First-principles data

At the DFT-PBEsol level, a dilute As solute in Ti2SiN (P63/mmc) shows an E_sol(As_N) of 2.86 eV, an E_sol(As_N) at the solubility limit of 3.57 eV and a misfit volume of substitutional arsenic on the nitrogen sublattice of 15.7 Å³.